CaAs2O6 [Pnma]
functional: DFT (r2SCAN)
density: 5.11 g/cm³
energy above competing phases: 144 meV/atom
cohesive energy: 4.55 eV/atom